Simulation summary

When LaNiZn2 (Cmmm) (+3.6% uniaxial strain along [010], other dimensions held) is calculated with GGA-PBEsol, the density of states N(E) averaged over approximately E_F ± 0.2 eV is 0.650 states/eV per atom and the uniaxial stress (tension positive) is 4.287 GPa.